Crystal; Symmetry; Case; Functional; Remark; Result
amorphous Ga-Zn-O with Ga:Zn = 1:2; -; "Zn atom (bonded to 3 O; to 4 O without the defect; 2.22 Å from the defect) at an O vacancy (charge 0; the missing O was bonded to 4 Zn; nearest metals Zn at 1.5 Å, Zn at 1.6 Å, Zn at 1.9 Å, Zn at 2.2 Å and Zn at 3.1 Å)"; r²SCAN; "such values missed their lab check; a learned potential made the glass"; "quadrupole coupling C_Q of ⁶⁷Zn 37.0 MHz; field-gradient asymmetry η 0.69"
hydroxylated m-ZrO₂(001) at a bridging OH coverage of 7.5 nm⁻²; -; "C atom (in C9H24N3Zr; bonded to 3 H and N; one of 3 alike) of the adsorbed product of the step O-H* + Zr(NEtMe)4 → O-Zr(NEtMe)3* + HNEtMe, coverage 0.93 per nm²"; r²SCAN ΔSCF on r²SCAN+rVV10 geometries; "not checked against measurements; the product may have lower forms"; "core-level C 1s binding-energy shift (relative to C bonded to 3 H and N in gaseous Zr(NEtMe)4, a mean over 4 such atoms) -0.62 eV; initial-state part of the C 1s shift (relative to C bonded to 3 H and N in gaseous Zr(NEtMe)4, a mean over 4 such atoms) 0.49 eV; final-state (screening) part of the C 1s shift (relative to C bonded to 3 H and N in gaseous Zr(NEtMe)4, a mean over 4 such atoms) -1.11 eV"
amorphous Ga-Zn-O with Ga:Zn = 2:1; -; "Ga atom (with a share of the trapped electrons; neighbours O at 1.86, 1.88 and 2.03 Å; nearest metal Ga at 2.39 Å; 1.89 Å from the defect) at an O vacancy (charge 0; the missing O was bonded to 3 Ga; nearest metals Ga at 1.4 Å, Ga at 1.9 Å, Ga at 2.7 Å, Zn at 3.2 Å and Ga at 3.5 Å)"; HSE06 on r²SCAN geometries; "such values missed their lab check; a learned potential made the glass; the sign means little, as η is near 1"; "quadrupole coupling C_Q of ⁷¹Ga -32.5 MHz; field-gradient asymmetry η 0.95"
amorphous In-Ga oxide (In:Ga = 1:5); -; O atom (neighbours Ga at 1.85 Å (which has 4 O), Ga at 1.87 Å (5 O), Ga at 1.93 Å (5 O)), defect-free, quenched sample 3; HSE06 ΔSCF on r²SCAN geometries; "not checked against measurements; a learned potential made the glass"; core-level O 1s binding-energy shift (relative to its element's mean in the defect-free film) 0.08 eV
zirconium disilicide; Cmcm; Al-on-Si substitution (Al_Si), the lowest of the inequivalent sites; r²SCAN; not checked against measurements; solution energy (against bulk Al and bulk Si) -0.11 eV
molybdenum disilicide; I4/mmm; (001) cleavage with B occupying interstitial sites on the fracture plane, C11b structure, 2.44 B per nm² or 1 per 4 primitive cells of the plane, neutral cell, cut between atomic planes 1.33 Å apart, with Si outermost on both sides; r²SCAN; not checked against measurements; "change in the rigid work of separation per B atom (from the pure crystal's) -1.87 eV; peak traction (in rigid separation) 32.2 GPa; relative change in the peak traction (from the pure crystal's) -8.9 %"
SiH₂Cl₂* → SiHCl₂* + H* on Si-terminated NbSi₂(10-12) with 13.7 Si/nm² preadsorbed; -; 1.53 nm² cell; RPBE//rev-vdW-DF2; "the layer has a lower arrangement that the search missed; the surface itself rearranges; it binds differently on the clean surface"; energy of the transition state less that on the clean surface, both relative to the gas 0.98 eV
aqueous cleavage of the Ge-O bond of GeH2(GeH3)-OH (a cluster model of germanium) by acid hydrolysis with H3O⁺; -; 3 further explicit waters, etchant at 1 mol/L, associative path; ωB97M-V/C-PCM//B3LYP-D4; "this method missed its lab check; no saddle was found, so a constrained structure stands in for it"; "Gibbs energy of the first transition state relative to the separated reactants (Ge-O forms, 25 °C) 42.5 kJ/mol; Gibbs energy of the second transition state relative to the separated reactants (Ge-O breaks, 25 °C) 38.6 kJ/mol"
Ta-doped In₂O₃ (Ia-3, 4.8×10²⁰ cm⁻³, 1.56% of In sites substituted); -; periodic array of neutral dopants, site beside 6 O, at the undoped r2SCAN lattice, site symmetry 2, no spin-orbit coupling; LAK on r²SCAN geometries; "not checked against measurements; another form is close in energy, and other methods may prefer it"; "mean energy of the Ta d level in the conduction band (above the valence band edge) 4.48 eV; bottom of the Ta d level in the conduction band (above the valence band edge) 4.12 eV; top of the Ta d level in the conduction band (above the valence band edge) 5.20 eV; filling of the Ta d level in the conduction band 0.0 %; share on Ta of the Ta d level in the conduction band 49 %"
the aqueous cleavage of the Si-O bond of SiF3-OSi(OH)3 (a cluster model of SiO2) by acid hydrolysis with H3O⁺; -; no further explicit waters, etchant at 1 mol/L, associative path; ωB97M-V/SMD//B3LYP-D4; "this method missed its lab check; with so few waters the barrier may be far off"; "Gibbs energy barrier at 25 °C (largest rise from the reactants or any minimum reached first) 109.7 kJ/mol; log10 of the Eyring rate per bond in s⁻¹ (25 °C, 1 mol/L of etchant) -6.4; log10 of the second-order Eyring rate constant per bond in L mol⁻¹ s⁻¹ (25 °C, dilute limit) -6.4"
diamond (Fd-3m) with Al on 1.56% of the C sites (2.8×10²¹ cm⁻³); -; periodic array of neutral dopants, at the undoped r2SCAN lattice, no spin-orbit coupling; r²SCAN; "not checked against measurements; its carriers are neither clearly free nor bound; the valence band edge is ill-defined"; "calculated mean energy of the majority-spin impurity band in the gap (above the valence band edge) 0.15 eV; calculated bottom of the majority-spin impurity band in the gap (above the valence band edge) -0.10 eV; calculated top of the majority-spin impurity band in the gap (above the valence band edge) 0.56 eV; filling of the majority-spin impurity band in the gap 81 %; share on Al of the majority-spin impurity band in the gap 13 %; share on Al's neighbors of the majority-spin impurity band in the gap 33 %"
amorphous InGaZnO₄ with a surface OH density of 6.9 nm⁻²; -; band of the bend of OH bonded to Ga (one mode per cell) at the reacting site after the step O-SiH2(NEt2)* + H2O → O-SiH2(OH)* + HNEt2 (earlier: SiH2(NEt2)2 binds at O-H and loses NEt2 as HNEt2), 1.2 nm² cell; r²SCAN+rVV10; "such values missed their lab check in r2SCAN+rVV10; one small patch, and a learned potential made the glass; the product may have lower forms"; harmonic wavenumber 837 cm-1
wurtzite-structure ZnO with 4.17% cation-site occupancy by cerium and 4.17% charge-compensating metal-site vacancies; -; stress-free, one quasi-random Zn44Ce2O48 cell, uniform polarization reversal through the layered hexagonal structure; r²SCAN+rVV10; includes an atom's hop to another site; "mean travel of the anions relative to the cations 1.291 Å; effective charge of an anion over its travel -2.01 e"
Pb2ZrTiO6; R3m; vanadium (V, which isn't a vacancy) on Ti's site, in the growth that favours it most, with chemical potentials relative to the elements of -3.65 eV for V and -5.26 eV for Ti; r²SCAN with HSE06 band edges; not checked against measurements; "formation energy with Fermi level at valence band top (charge +1) -1.35 eV; formation energy with Fermi level at valence band top (charge 0) 0.64 eV; formation energy with Fermi level at valence band top (charge -1) 3.15 eV; formation energy with Fermi level at valence band top (charge -2) 6.41 eV; formation energy with Fermi level in mid gap 0.59 eV"
intermediate in the aqueous oxidation of the Ge-Si bond of GeH3-SiH3 (a cluster model of SiGe) by H2O2 with HF; -; "3 further explicit waters, etchant at 1 mol/L, its parts already together, multistep oxidation; at this point: with the bond whole"; B3LYP-D4/C-PCM; -; Ge-Si distance (bond to the leaving group) 2.418 Å
transition state of the gas-phase oxidative addition Rh(C2H4)2(acac) + H2S → RhH(C2H4)2(acac)(SH); -; "singlet path; acac: acetylacetonate"; ωB97X-D3(BJ); -; "magnitude of the imaginary frequency 734 cm-1; total Hirshfeld charge on the first reactant's atoms 0.09 e"
OH⁻-induced splitting of the Sc–O bond in a water-solvated scandium silicate cluster (Sc(OH)₂(H₂O)-OSi(OH)₃); -; 3 further explicit waters, etchant at 1 mol/L, hydrolysis; ωB97M-V/SMD//B3LYP-D4; "this method missed its lab check; the metal has fewer neighbors than in many solids, so may react far more easily than its film; the metal may hold too few waters; ωB97M-V's barriers on metals are below measured ones; forms with a further bridge, which can be much lower, were left out"; "Gibbs energy barrier at 25 °C (largest rise from the reactants or any minimum reached first) 42.0 kJ/mol; log10 of the Eyring rate per bond in s⁻¹ (25 °C, 1 mol/L of etchant) 5.4"
amorphous Ga-Zn-O with Ga:Zn = 5:1; -; "Ga atom (neighbours O at 1.85, 1.88, 1.90 and 1.94 Å; nearest metal Ga at 2.87 Å; 3.09 Å from the defect) at interstitial H (charge +1; as a hydroxyl; nearest metals Ga at 2.4 Å, Zn at 2.5 Å, Ga at 3.0 Å, Ga at 3.1 Å and Ga at 3.2 Å)"; LAK on r²SCAN geometries; "such values missed their lab check; a learned potential made the glass"; "quadrupole coupling C_Q of ⁷¹Ga 33.1 MHz; field-gradient asymmetry η 0.13"
the gas-phase ligand exchange PtH2(CH3)Cp + BH3 → PtH3Cp + BH2CH3; -; -; ωB97X-D3(BJ); -; "transition-state entropy at 298 K and 1 bar (relative to the separated reactants, singlet path) -139.3 J/(mol K); zero-point contribution to the transition-state enthalpy (relative to the separated reactants, singlet path) 8.2 kJ/mol"
dissociation of adsorbed SiCl₂I into adsorbed SiCl₂ and I on the Si/Ti-terminated Ti₅Si₃(0001) surface; -; -; harmonic transition-state theory on RPBE//rev-vdW-DF2; the program warned about an electronic state; "log10 of the forward rate constant in s⁻¹ (200 °C) 5.6; log10 of the forward rate constant in s⁻¹ (300 °C) 6.8; log10 of the forward rate constant in s⁻¹ (400 °C) 7.6; log10 of the backward rate constant in s⁻¹ (300 °C, per site at unit coverages) -4.7"
reaction SiH₃N(CH₃)₂* → N(CH₃)₂* + SiH₃* on Si-terminated C54-TiSi₂(111) precovered with 8.8 Br per nm²; -; 1.36 nm² cell; RPBE//rev-vdW-DF2; "the surface itself rearranges; an adsorbed state may be short-lived; it may split as it lands; the layer has a lower arrangement that the search missed; the layer rearranges into a higher form than its reference, and a lower one may exist; the search may have missed a lower arrangement of the layer; may include a further rebuilding of the surface; the layer is metastable; only an estimate, as no saddle converged; the reactant is unbound in this method, so this means little"; activation barrier from the adsorbed reactant 3.56 eV
free pair of neutral tantalum and lead atoms; -; lowest electronic state found, spin-unrestricted; scalar-relativistic CCSD(T); "less sure, as one determinant describes the pair poorly; unlike r2SCAN's"; net number of unpaired spins (1.6 Å apart) 1
α-quartz SiO2; P3221; Al on Si's site next to interstitial F, charge -1, C1 symmetry, atom: the defect's Al, with 4 O as neighbours; r²SCAN; -; "single-atom (Einstein) wavenumber (stiffest axis, with all other atoms held) 616 cm-1; single-atom (Einstein) wavenumber (middle axis, with all other atoms held) 576 cm-1; single-atom (Einstein) wavenumber (softest axis, with all other atoms held) 447 cm-1"
2H-MoS₂ (P63/mmc) containing 2.3×10²¹ cm⁻³ substitutional Te_S defects (6.25% of S sites); -; bulk layered crystal, periodic array of neutral dopants, at the undoped r2SCAN+rVV10 lattice, no spin-orbit coupling; TASK on r²SCAN+rVV10 geometries; not checked against measurements; "shift of the valence band edge on doping (aligned at the host's cores) 0.071 eV; spectral weight kept by the valence band edge 95 %; share of the valence band edge on Te 1.1 %; shift of the conduction band edge on doping (aligned at the host's cores) -0.059 eV; spectral weight kept by the conduction band edge 95 %; share of the conduction band edge on Te 4.2 %"